According to r2SCAN meta-GGA, a free-standing 1.38 nm thick (111) film of Al (Fm-3m) (6 atomic layers) (remark: this method missed its lab check on elements' work functions) has a work function of 4.07 eV.
At the r2SCAN meta-GGA level, a free-standing (111) slab, 1.76 nm thick, of Rh (metallic rhodium) (Fm-3m) (8 layers of atoms, upper face decorated with ordered fluorine adatoms at an areal density of 8 nm⁻²) (remark: this method missed its lab check on elements' work functions) shows a mean work function φ (upper and lower surfaces) of 5.99 eV.